DFT results

[r2SCAN+rVV10] amorphous SiO₂ with 4.1 OH/nm², band of the antisymmetric Mo-Cl stretch of Cl bonded to Mo (one mode per cell) at the reacting site before the step O-H* + (O)2MoCl3* → (O)3MoCl2* + HCl (earlier: MoCl5 binds at O-H and loses Cl as HCl, then the grafted group loses Cl as HCl to another O-H), 1.5 nm² cell (remark: not checked against measurements; one small patch, and a learned potential made the glass; noisy force constants; less sure, as it couples to atoms that were held): infrared intensity (per cell, field normal to the surface) = 4.5 km/mol